DFT results

[DFT-r2SCAN] YZr26O54 (space group Fm-3m): E_form = -3.67 eV atom⁻¹
[DFT-r2SCAN] Zr4Pt2O (space group Fd-3m): density ρ = 10.41 g/cm3, energy above the convex hull of competing phases = 12 meV per atom, energy of cohesion = 6.82 eV atom⁻¹, electronic DOS g(EF) = 0.81 per eV per atom
[r2SCAN+rVV10] (110)-oriented tetragonal SnCdRb₂Te₄ surface (space group I4̄2m) (remark: may be polar): surface formation energy = 0.70 J/m2
[DFT-r2SCAN] (221)-oriented cubic OsWV₂ surface (space group Fm3̄m): surface formation energy = 3.61 J/m2